Computed values

Crystal & Symmetry & System & Theory & Remark & Result & experiment \\
\hline
In2V2O7 & #227 & - & r2SCAN+U & - & density 6.18 g/cm³ & - \\
orthorhombic lanthanum ferrite & - & - & r²SCAN & - & density 6.64 g/cm³; energy above competing phases -70 meV/atom; cohesive energy 6.21 eV/atom & density 6.656 g/cm³ (orthorhombic perovskite, Pbnm setting, X-ray density) \\
Cs2Ba3Mo3Re2O20 & #82 & - & r²SCAN & - & share of the equilibrium shape on its main form of face 72 %; flatness of the equilibrium shape 5.68; elongation of the equilibrium shape 1; formation energy of a 5 nm particle -2.419 eV per atom & - \\
CaCo3As8O16 & #118 & O self-interstitial & r2SCAN+U & - & binding energy of one added O atom 1.14 eV; volume that one added O atom takes up 2.9 Å³; change of the cell's net moment with one O atom added 0.00 μB; size of the change of volume on adding one O atom 2.9 Å³ & - \\
CrGe2 & P6222 & - & r²SCAN & - & energy of formation 0.18 eV/atom & - \\
Ta3P & I-42m & (110) surface & RPBE & - & adsorption energy of N by RPBE -1.56 eV & - \\
Cu3Nb2O8 & #2 & - & r2SCAN+U & - & energy of formation -1.98 eV/atom & - \\
(015)-oriented MoPt2 surface & #71 & - & r²SCAN & - & surface energy 2.54 J/m2 & - \\
HfTaMo2C4 & Pnnm & - & r²SCAN & - & density 11.38 g/cm³; energy above competing phases 76 meV/atom; cohesive energy 7.47 eV/atom; states at Fermi level 0.28 per eV per atom & - \\
(0001)-oriented TbNb4S8 surface & #194 & - & RPBE & on (0001), nearest to Tb & barrier to splitting gaseous CO2 in RPBE 0.78 eV; barrier to splitting adsorbed CO2 in RPBE 1.79 eV; transition-state energy for splitting CO2 in RPBE 0.78 eV; energy of CO2's fragments side by side in RPBE 0.63 eV & - \\
FeAuSe2 & Pna21 & - & HSE06 & - & computed band gap 1.41 eV & - \\
WNiBe & #74 & - & r²SCAN & - & volume 11.1 Å³/atom & - \\
Nb4Al4Si7C14 & P3m1 & - & r²SCAN & - & energy of formation -0.32 eV/atom & - \\
(001)-oriented HfAu surface & #129 & - & GGA-PBEsol & - & work function 4.81 eV & - \\
(021)-oriented actinium iodide surface & #63 & - & r2SCAN+rVV10 & - & surface energy 0.20 J/m2 & - \\
Rb4In2SnTa2O12 & #164 & - & r²SCAN & - & energy of formation -2.26 eV/atom & - \\